Computed values

- reaction Sc(N(CH3)2)* + H* → Sc* + HN(CH3)2* on Sc/Si-terminated ScSi(010) (axes c < a < b): rev-vdW-DF2 (remark: this method missed its lab check; the saddle is only one stage's, and another may be higher; DFT didn't follow the whole path) activation energy relative to the separately adsorbed reactants 1.66 eV
- reaction MoO2(acac)2* + O* → MoO2(CH3C(O)CHC(CH2)O)(acac)* + OH* on Mo(111), acac: acetylacetonate: RPBE//rev-vdW-DF2 activation energy relative to the separately adsorbed reactants 0.79 eV
- the reaction ZrCpCl3* + AlCl3* → ZrCpCl2* + AlCl4* on Al-terminated D023-ZrAl3(110): rev-vdW-DF2 (remark: this method missed its lab check; further bonds break past the saddle) activation energy relative to the separately adsorbed reactants 0.49 eV
- *CH3N(C)CH2C(CH3)O + *O → *CH3N(C)CH2C(CH2)O + *OH on Ni(111): optB88-vdW//rev-vdW-DF2 (remark: the same calculation in rev-vdW-DF2 missed its lab check; the barrier may be too low, as DFT didn't follow the whole path) activation energy relative to the separately adsorbed reactants 0.66 eV
- *CHCHCCHO + *O → *CHCHCCO + *OH on Ir(100): rev-vdW-DF2 (remark: this method missed its lab check) activation energy relative to the separately adsorbed reactants 1.47 eV
- the reaction Pt(CH2CHCH2)* + O* → Pt(CH2CCH2)* + OH* on Pt(111): r2SCAN+rVV10//rev-vdW-DF2 (remark: the same calculation in rev-vdW-DF2 missed its lab check) activation energy relative to the separately adsorbed reactants 1.49 eV
- the reaction Ru(cymene)(tmm)* + O* → Ru(CH2C(CH)CH2)(cymene)* + OH* on Ru(0001) precovered with 7.5 O per nm², 1.59 nm² cell, cymene: p-cymene, tmm: trimethylenemethane: optB88-vdW//rev-vdW-DF2 (remark: the same calculation in rev-vdW-DF2 missed its lab check on clean surfaces' barriers) activation energy relative to the separately adsorbed reactants 0.89 eV
- Al(N(CH3)2)3* + CoCl2* → Al(N(CH3)2)3Cl* + CoCl* on the Al/Co-terminated CoAl(110) surface: optB88-vdW//rev-vdW-DF2 (remark: the same calculation in rev-vdW-DF2 missed its lab check; the program warned about an electronic state; the barrier may be far too high, as the path may not begin at the reactant's lowest pose) activation energy relative to the separately adsorbed reactants 0.84 eV
- reaction Ti(CH3CH(CH3)O)2* + H* → Ti(CH3CH(CH3)O)* + CH3CH(CH3)OH* on Si/Ti-terminated Ti5Si3(0001): rev-vdW-DF2 (remark: this method missed its lab check; the program warned about an electronic state) activation energy relative to the separately adsorbed reactants 3.18 eV
- surface reaction TaCl5* + Al* ⟶ TaCl4* + AlCl* over Al-terminated Al3Ta(110) with 17.2 nm⁻² of preadsorbed Al, surface cell area 1.4 nm²: rev-vdW-DF2 (remark: this method missed its lab check on clean surfaces' barriers; an adsorbed state may be short-lived) activation energy relative to the separately adsorbed reactants 0.17 eV
- surface step MoCl4* + H* → MoCl3* + HCl* on the Si-terminated (112) surface of tetragonal MoSi2 with 7.3 pre-adsorbed H per nm², surface cell area 1.24 nm²: RPBE//rev-vdW-DF2 (remark: the barrier may be too high, as the path starts above the reactants' lowest state; the surface itself rearranges; the layer rearranges into a higher form than its reference, and a lower one may exist; the barrier may be too low, as DFT didn't follow the whole path; only an estimate, as no saddle converged) activation energy relative to the separately adsorbed reactants 1.66 eV, difference in gas-referenced transition-state energy between the covered and clean surfaces (covered − clean) 1.42 eV
- Langmuir–Hinshelwood step cyclo[C(CHCH3)CHCHCHCH](a) + O(a) → cyclo[C(CHCH2)CHCHCHCH](a) + OH(a) over Rh(100): optB88-vdW//rev-vdW-DF2 (remark: the same calculation in rev-vdW-DF2 missed its lab check; a lower path, on which other bonds change too, may exist) activation energy relative to the separately adsorbed reactants 1.00 eV
- the reaction Ru(Me-amd)2* + H* → Ru(Me-amd)* + HMe-amd* on Al/Ru-terminated RuAl(110), HMe-amd: N,N'-dimethylacetamidine, Me-amd: N,N'-dimethylacetamidinate: rev-vdW-DF2 (remark: this method missed its lab check; the saddle is only one stage's, and another may be higher; the barrier may be far too high, as the path may not begin at the reactant's lowest pose; DFT didn't follow the whole path) activation energy relative to the separately adsorbed reactants 2.37 eV
- surface step WBr5* + H* → WBr4* + HBr* on the Si-terminated (112) surface of tetragonal WSi2 with 7.2 pre-adsorbed H per nm², surface cell area 1.24 nm²: optB88-vdW//rev-vdW-DF2 (remark: the same calculation in rev-vdW-DF2 missed its lab check on clean surfaces' barriers; the layer rearranges into a higher form than its reference, and a lower one may exist; the barrier may be too high, as the path starts above the reactants' lowest state) activation energy relative to the separately adsorbed reactants 2.09 eV
- HfNBr3* + H* → HfNBr2* + HBr* on HfN(100) (Hf/N termination): RPBE//rev-vdW-DF2 (remark: freeing the products takes more than this barrier; a much lower path may exist; the path's real top is probably higher; only an estimate, as no saddle converged; a reactant or product has no intact minimum) activation energy relative to the separately adsorbed reactants 2.81 eV
- MoNI3* + H* → MoNI2* + HI* on the Mo/N-terminated β-Mo2N(001) surface: RPBE//rev-vdW-DF2 (remark: the program warned about an electronic state; the barrier may be far too high, as the path may not begin at the reactant's lowest pose; the path's real top is probably higher; probably too high; only an estimate, as no saddle converged) activation energy relative to the separately adsorbed reactants 2.04 eV
- reaction Cu(acac)2* + H* → Cu(acac)* + Hacac* on Al/Cu-terminated θ-CuAl2(101), Hacac: acetylacetone (enol), acac: acetylacetonate: RPBE//rev-vdW-DF2 (remark: the path may rise further; the barrier may be far too high, as the path may not begin at the reactant's lowest pose; only an estimate, as no saddle converged) activation energy relative to the separately adsorbed reactants 1.49 eV
- reaction H2O* + O* → 2 OH* on Si/Ti-terminated C54-TiSi2(131) (axes a < b < c): rev-vdW-DF2 (remark: this method missed its lab check) activation energy relative to the separately adsorbed reactants 0.48 eV
- the reaction NiHCl* + H* → NiCl* + H2* on Al-terminated Ni2Al3(10-11): RPBE//rev-vdW-DF2 (remark: the saddle is only one stage's, and another may be higher; DFT didn't follow the whole path) activation energy relative to the separately adsorbed reactants 0.84 eV
- the reaction HfCp2Cl2* + H* → HfCpCl2* + CpH* on Si-terminated HfSi(210) (axes b < c < a): RPBE//rev-vdW-DF2 (remark: the path may rise further; a lower path, on which other bonds change too, may exist; only an estimate, as no saddle converged) activation energy relative to the separately adsorbed reactants 1.40 eV
- reaction Ni(tmeda)Cl2* + Si* → Ni(tmeda)Cl* + SiCl* on Ni/Si-terminated NiSi(010) (axes b < a < c), tmeda: tetramethylethylenediamine: r2SCAN+rVV10//rev-vdW-DF2 (remark: the same calculation in rev-vdW-DF2 missed its lab check; a lower minimum lies just before the saddle; only an estimate, as no saddle converged; further bonds break past the saddle) activation energy relative to the separately adsorbed reactants 0.06 eV
- reaction Co(Cp)* + H* → Co* + CpH* on Co/Si-terminated CoSi2(110): optB88-vdW//rev-vdW-DF2 (remark: the same calculation in rev-vdW-DF2 missed its lab check; the saddle is only one stage's, and another may be higher; DFT didn't follow the whole path) activation energy relative to the separately adsorbed reactants 0.91 eV
- Me-amd* + CH3CH2OH* → HMe-amd* + CH3CH2O* on the Co(0001) surface, HMe-amd: N,N'-dimethylacetamidine, Me-amd: N,N'-dimethylacetamidinate: RPBE//rev-vdW-DF2 activation energy relative to the separately adsorbed reactants 0.35 eV
- reaction ZrCpCl3* + SiH3* → ZrCpCl2* + SiH3Cl* on Si-terminated ZrSi2(021) (axes c < a < b): RPBE//rev-vdW-DF2 activation energy relative to the separately adsorbed reactants 1.31 eV
- reaction Ni(CH3CH(CH2)CH3)(tmeda)Cl* + H* → Ni(tmeda)Cl* + CH3CH(CH3)CH3* on Al-terminated NiAl(100), tmeda: tetramethylethylenediamine: RPBE//rev-vdW-DF2 (remark: a lower path, on which other bonds change too, may exist; the barrier may be far too high, as the path may not begin at the reactant's lowest pose; only an estimate, as no saddle converged) activation energy relative to the separately adsorbed reactants 1.59 eV
- surface reaction TaF5* + Si* ⟶ TaF4* + SiF* over Si-terminated TaSi2(10-12) with 11.8 nm⁻² of preadsorbed Si, surface cell area 1.53 nm²: r2SCAN+rVV10//rev-vdW-DF2 (remark: the same calculation in rev-vdW-DF2 missed its lab check on clean surfaces' barriers; the surface itself rearranges; the barrier may be too low, as DFT didn't follow the whole path; DFT didn't follow the whole path) activation energy relative to the separately adsorbed reactants 0.99 eV
- elementary step HI* + O* → OH* + I* on Mo5Si3(110) with Si termination: optB88-vdW//rev-vdW-DF2 (remark: the same calculation in rev-vdW-DF2 missed its lab check) activation energy relative to the separately adsorbed reactants 0.26 eV
- reaction H2* + Cl* → HCl* + H* on Si-terminated NiSi2(111) precovered with 9.5 Cl per nm², surface cell area 1.15 nm²: r2SCAN+rVV10//rev-vdW-DF2 (remark: the same calculation in rev-vdW-DF2 missed its lab check on clean surfaces' barriers; the surface itself rearranges; the barrier may be too high, as the path starts above the reactants' lowest state; the layer rearranges into a higher form than its reference, and a lower one may exist; DFT didn't follow the whole path) activation energy relative to the separately adsorbed reactants 1.93 eV, Ea of the reverse step, with the products adsorbed apart as the reference 2.09 eV